DFT results

| Formula | Space group | System | Theory | Remark | Result |
|---|---|---|---|---|---|
| SiO2(101) surface (α-cristobalite) bearing 4.9 OH/nm² as single silanols | - | reaction O-SiH2(NEt2)* + N2O → O-SiH(NEt2)(OH)* + N2 (oxidant's insertion; following O-H* + SiH2(NEt2)2 → O-SiH2(NEt2)* + HNEt2; the grafted Si is bonded to one O of the surface), 1.63 nm² surface cell | ωB97M-V//r2SCAN+rVV10 | not checked against measurements | energy of adsorption before reaction, with negative values for bound states -0.27 eV; reaction energy ΔE, separated reactants → separated products -4.62 eV; E(separated products, best site found) − E(separated reactants) -4.87 eV; pre-desorption reaction energy, from separated reactants to adsorbed products -4.81 eV; desorption energy of the gas-phase product 0.19 eV |
| am-InGaZnO4 with a surface OH concentration of 6.9 per nm² | - | B atom (in B2H5; bonded to 4 H and B) of reacted B2H6 (split into B2H5 (on O) and H (on Ga)), adsorbed at a surface density of 0.86 × 10¹⁴ per cm² | PBEsol ΔSCF on r2SCAN+rVV10 geometries | not checked against measurements; one small patch, and a learned potential made the glass; the surface is metastable, as it has a lower form; other products may be lower | BE(B 1s) − BE(B 1s, B bonded to 4 H and B in B2H6 gas) -2.17 eV |
| Sn-substituted perovskite SrTiO3 (3 Sn on Ti sites per 8 formula units) | - | stress-free P1 structure, one SQS configuration, axes of the pseudocubic cell with a ≤ b ≤ c | PBEsol on r2SCAN+rVV10 geometries | not checked against measurements | mean Born effective charge Z*_aa of Ti 6.65 e; ⟨Z*_bb⟩ of Ti 6.66 e; ⟨Z*_cc⟩ of Ti 6.10 e; mean Born effective charge Z*_aa of O -2.79 e; ⟨Z*_bb⟩ of O -2.79 e; ⟨Z*_cc⟩ of O -2.78 e |
| gaseous SnHF2⁺ | - | singlet, cation of: difluorohydridotin | ωB97X-D3(BJ) | - | distance between Sn and H 1.666 Å; center-to-ligand Sn-F separation 1.847 Å; θ(F–Sn–F) 108 deg; angle subtended at Sn by F and H 126 deg |
| gaseous CH3CCN(CH3)CH3 | - | 10 Pa mixed with 100 Pa of N2 | unimolecular rate theory on ωB97M(2)//PBE0-D3(BJ) | the same calculation in ωB97M-V missed its lab check on main-group rates; faster routes may be missing | log10 of the upper-bound overall first-order rate of one-step unimolecular decomposition in s⁻¹ at 100 °C -20.5; log10 of the upper-bound overall first-order rate of one-step unimolecular decomposition in s⁻¹ at 200 °C -12.1; log10 of the upper-bound overall first-order rate of one-step unimolecular decomposition in s⁻¹ at 300 °C -6.7; log10 of the upper-bound overall first-order rate of one-step unimolecular decomposition in s⁻¹ at 400 °C -2.9; temperature at which the maximum estimate of the total one-step unimolecular dissociation rate reaches 0.01 s⁻¹ 430 °C |
| amorphous In-Ga-Zn oxide (In:Ga:Zn = 2:1:1) | - | Ga atom (neighbours O at 1.83, 1.88 and 1.89 Å; H at 1.71 Å; nearest metal Zn at 2.63 Å; 1.71 Å from the defect) at an O vacancy holding two H (charge +2; as one H on metal and a hydroxyl; the missing O was bonded to 1 In, 1 Ga and 1 Zn; nearest metals Ga at 1.8 Å, Zn at 2.1 Å, In at 2.1 Å, Ga at 3.0 Å and Zn at 3.6 Å) | LAK on r2SCAN geometries | such values missed their lab check; a learned potential made the glass; includes a lasting rearrangement of the glass | ⁷¹Ga quadrupolar coupling constant C_Q 19.0 MHz; asymmetry parameter η of the electric field gradient tensor 0.67 |
| cubic elemental silicon | Fd-3m, No. 227 | one-dimensional strain normal to (110), laterally clamped | PBEsol | not checked against measurements | ideal strength with lateral strains fixed at zero (first peak in true stress) 22.0 GPa; engineering strain at the peak of the tensile stress–strain curve 27 % |
| antiparallel bilayer HfSe2 with AbC AcB stacking | - | planes listed from the bottom, A/B/C for anions, doped via symmetric top and back gates, Fermi-Dirac smearing of 300 K, coordinates frozen, lower vacuum potential subtracted from upper, both extrapolated to halfway between the outermost atoms | r2SCAN+rVV10 | this method missed its lab check | step in electrostatic potential with 3×10¹³ free holes per cm² 27.2 mV; step in electrostatic potential with 1×10¹³ free holes per cm² 34.7 mV; step in electrostatic potential with 0.3×10¹³ free holes per cm² 47.1 mV; potential step at zero carrier density 59.9 mV; potential step at an n-type carrier density of 0.3×10¹³ cm⁻² 41.1 mV; potential step at an n-type carrier density of 1×10¹³ cm⁻² 23.5 mV |
| wurtzite ZnO co-doped with Na (25% of cation sites) and Ga (25% of cation sites) | - | σ = 0, monodomain, single SQS configuration, Zn24Na12Ga12O48 | r2SCAN+rVV10 | not checked against measurements; the gap is narrow, which makes responses unsure | elastic stiffness C11 153 GPa; elastic stiffness C12 90 GPa; elastic stiffness C13 85 GPa; elastic stiffness C33 153 GPa; elastic stiffness C44 33 GPa |
| otherwise hydrogen-terminated Si(001) 2x1 surface | - | reaction BH2* + H* → BH* + H2(g) (elimination from an adsorbed fragment; the group's H leaves with the other site's H) at neighbouring atoms of two dimers in one row (Ge-BH2 and Ge-H), 2.36 nm² surface cell | RPBE//r2SCAN+rVV10 | not checked against measurements; other bonds change too; the path's product lies well above the lowest; the surface rearranged as it relaxed | ΔE_rxn (separated products) 1.60 eV; reaction energy, final state = products on the surface before desorption 1.67 eV; desorption energy of the gas-phase product -0.06 eV |
| reactant complex of the gas-phase ligand exchange Rh(Me-amd)(CO)2 + BH3 → RhH(CO)2 + BH2N(C(CH3)(NCH3))(CH3) | - | singlet; Me-amd: N,N'-dimethylacetamidinate | ωB97M-V//ωB97X-D3(BJ) | not checked against measurements | ΔH_298 with respect to the isolated reactants -119.5 kJ mol⁻¹ |
| NbF3⁻ formation by electron attachment to gas-phase NbOF3 with loss of a neutral oxygen atom | - | - | CCSD(T)//ωB97X-D3(BJ) | not checked against measurements; some of this molecule's thresholds have a large triples correction; a ground state's spin is unsure | reaction threshold energy from thermochemistry at 0 K 6.75 eV |
| cubic nickel monoaluminide | Pm-3m, No. 221 | free-standing wire, 0.86 nm across and running along [110],, 20 atoms per unit cell, composition Al10Ni10, T = 300 K, transport along the wire axis | r2SCAN | not checked against measurements | ballistic conductance G_b with E_F shifted by -0.2 eV 3.53 G₀; ballistic conductance G_b with E_F shifted by -0.1 eV 4.99 G₀; ballistic conductance G_b with E_F shifted by +0.1 eV 5.42 G₀; ballistic conductance G_b with E_F shifted by +0.2 eV 7.43 G₀ |
| isolated neutral Cd–Ba atom pair | - | state: lowest found, energy reference: free atoms | scalar-relativistic Hartree-Fock | not checked against measurements | V(r = 0.8 Å) 754.9 eV; V(r = 0.9 Å) 478.8 eV; V(r = 1 Å) 303.8 eV; V(r = 1.1 Å) 195.7 eV; V(r = 1.2 Å) 129.3 eV; V(r = 1.3 Å) 87.74 eV |
| SiBr2Cl2 adsorbed on tetragonal MoSi2(110) with mixed Mo/Si termination | - | - | optB88-vdW//rev-vdW-DF2 | the same calculation in rev-vdW-DF2 missed its lab check | energy of adsorption (negative = exothermic) -2.31 eV; formation energy referenced to gas-phase HCl, SiH4, HBr and H2 -5.47 eV |
| hexagonal beryllia | P63mc, No. 186 | shear displacement of 1/3[-12-10] across the (10-10) slip plane, glide-plane interlayer distance 1.51 Å, compressed 3% perpendicular to the slip plane, enthalpy at that constant normal stress | r2SCAN | not checked against measurements | unstable stacking fault energy γ_usf with in-plane relaxation also allowed 3027 mJ/m²; u_max/u_slip on the γ-line, relaxed both normal to the plane and sideways 0.5 |
| the third transition state in the aqueous cleavage of the Si-N bond of Si(NHSiH3)2(OH)-NHSiH3 (a cluster model of silicon nitride) by HF with H3PO4 | - | 3 further explicit waters, etchant at 1 mol/L, its parts already together, associative path; at this point: Si-F forms and 2 H transfers | ωB97M-V/SMD//B3LYP-D4 | - | Wiberg bond order (WBO) of the silicon–nitrogen bond to the leaving group 0.45; central Si atomic charge (IAO) 1.78 e; IAO partial charge of the leaving nitrogen atom -0.92 e; forming-bond Si–F Wiberg index 0.09 |
| gaseous Mo(C2H4)(CO)5 | - | name: pentacarbonyl(ethylene)molybdenum | ωB97X-D3(BJ) | - | minimum center–ligand bond length r(Mo–C) 2.011 Å; maximum centre-to-ligand Mo–C distance 2.399 Å; smallest angle subtended at molybdenum by two bonded carbon atoms 86 deg; largest C–Mo–C bond angle 177 deg; smallest C-Mo-C2H4 angle 89 degrees; largest C-Mo-C2H4 angle 180 degrees |
| a-In–Ga–Zn–O with cation ratio In:Ga:Zn = 3:1:1 | - | O atom (bonded to 3 In and 1 Zn; 3.44 Å from the defect) at an O vacancy holding one H (charge -1; as H on metal; the missing O was bonded to 2 In and 1 Zn; nearest metals Ga at 1.1 Å, Zn at 1.8 Å, Zn at 2.0 Å, In at 3.3 Å and Zn at 3.4 Å) | r2SCAN | such values missed their lab check; a learned potential made the glass; it may ionize in a larger cell; metals trap two of the electrons, and in HSE06 such forms are almost never as stable as charge +1 | ¹⁷O quadrupolar coupling constant C_Q -1.80 MHz; asymmetry parameter η of the electric field gradient tensor 0.47 |
| β-Ga2O3 | C2/m | interstitial N, charge 0, spin 1/2, about C1 symmetry, nucleus: Ga with 6 O at 1.90 to 2.07 Å, 2.72 Å from the atom with the most spin | r2SCAN on HSE06 geometries | the isotropic part lacks core polarization; in a test radical the isotropic part was over 25% off the all-electron value | isotropic hf interaction constant a of ⁶⁹Ga 143 MHz; axial hyperfine coupling constant b of ⁶⁹Ga (with A∥ = a + 2b) 7.31 MHz |
| OH-covered Cu2O(100) (5.6 bridging OH per nm²), a model for native Cu oxide | - | reaction O-H* + MoCl5 → O-MoCl4* + HCl at a full inhibitor layer of butanethiol (bound by BuSH + OH* → C4H9S* + H2O; 5.6 per nm²), less one molecule per cell,, 1.43 nm² slab cell, gas phase at 10 Pa | transition-state theory on optB88-vdW//r2SCAN+rVV10 | not checked against measurements; with estimated vibrations | E_a(from adsorbed state, 400 °C) in the Arrhenius rate law 1.06 eV; lg(k/s⁻¹) for the reaction starting from the adsorbed state, 400 °C 5.3; log10 of the back-reaction rate constant in s⁻¹ at 400 °C 9.3; log10 of the reaction probability at 400 °C -4.2 |
| water-induced Ge–Si bond scission in aqueous GeF3-SiH3 (a molecular model of SiGe) | - | neat H₂O, associative path, 3 added explicit H₂O | r2SCAN-D4/SMD//B3LYP-D4 | this method missed its lab check; no saddle was found, so a constrained structure stands in for it | free energy of the Ge–O bond-forming transition state TS1 relative to the isolated reactants at 25 °C 17.0 kJ mol⁻¹ |
| reaction iPr-dad* → CH3CH(CH3)NCHCHNC(CH3)CH3* + H* on Ni/Si-terminated NiSi(111) | - | iPr-dad: 1,4-diisopropyl-1,4-diazabutadiene | rev-vdW-DF2 | this method missed its lab check; the surface itself rearranges | activation energy from the adsorbed reactant 1.35 eV |
| a free-standing (111) film of 5 cation layers cut from polar orthorhombic (Pca21) Hf0.5Zr0.5O2 | - | polar axis c, Hf and Zr in alternate planes, at -3% biaxial strain, bare, faces named by its polarization as cut | r2SCAN+rVV10 | not checked against measurements; the film left that phase as it relaxed, and what it became depends on the search; the k-mesh can miss a band edge | IE (positive polar face) 7.45 eV; ionisation energy at the polarisation's negative face 7.07 eV; electron affinity of the positive polar surface 3.06 eV; P− surface electron affinity 2.69 eV; calculated energy gap (counting any surface states) 4.39 eV |
| amorphous Al2O3 with 7.2 F per nm² | - | reaction SiMe3(NMe2) → SiMe3* + NMe2* (SiMe3(NMe2) = (dimethylamino)trimethylsilane), 1.11 nm² cell | r2SCAN+rVV10 | one patch of a glass that a learned potential made; the slab has a lower form | transition-state Bader charge of the reacting Al atom 2.56 e; transition-state Bader charge of the reacting F atom -0.91 e; transition-state Bader charge of the reacting Si atom 2.98 e; transition-state Bader charge of the reacting N atom -1.47 e |
| gaseous RuO(OH)2 | - | name: dihydroxooxoruthenium | B2GP-PLYP-D3(BJ)//ωB97X-D3(BJ) | not checked against measurements; a ground state's spin is unsure; spin-contaminated | ionization energy without geometry relaxation 10.09 eV; adiabatic IE 9.36 eV |
| 2H-tungsten disulphide | P63/mmc, No. 194 | Si-on-W substitution (SiW) | r2SCAN+rVV10 | this charge state isn't settled | shortest Si–S bond length, q = 0 2.21 Å; Si dopant offset from the lattice site at q = 0 0.55 Å |
| gas-phase dissociative ionization e⁻ + AsCl2(OEt) → AsCl2 + OEt⁺ (rearranged) + 2 e⁻ | - | - | B2GP-PLYP-D3(BJ)//ωB97X-D3(BJ) | not checked against measurements | reaction threshold energy from thermochemistry at 0 K 9.52 eV |
| pre-reaction complex of the gas-phase ligand exchange SiHCl3 + AlCl3 → SiCl4 + AlHCl2 | - | spin multiplicity 1 | r2SCAN-D4//ωB97X-D3(BJ) | not checked against measurements | ΔH_298 with respect to the isolated reactants -34.8 kJ mol⁻¹ |
| reaction WH(Cp)* → WH* + (Cp)* on W(110) | - | - | RPBE//rev-vdW-DF2 | this method puts whole depositions too far uphill | Δ_rE for separately adsorbed species 0.90 eV |
| Ru(0001), with a quarter layer of O in hcp hollows (2×2) | - | Si atom (in HISi; bonded to H and I, and to O and Ru of the surface) of reacted SiH2I2 (split into HISi (on O and Ru), H (on Ru) and I (on Ru)), coverage 0.99 per nm² | r2SCAN ΔSCF on r2SCAN+rVV10 geometries | its lab check passed, but had no case like this; other products may be lower | silicon 2p3/2 electron binding energy below the Fermi level after calibration against a single experimental peak 100.03 eV |
| orthorhombic disilicon dinitride oxide | Cmc21, No. 36 | oxygen divacancy (VO–VO), charge -1, spin 1/2, about Cs symmetry, nucleus: Si with 3 N at 1.76 to 1.83 Å and 1 Si at 2.44 Å, with the most spin, mean of 2 alike | HSE06 | the isotropic part lacks core polarization | A_iso(²⁹Si) 7.73 MHz; axial component b of the ²⁹Si hyperfine tensor (A∥ = a + 2b) -10.2 MHz |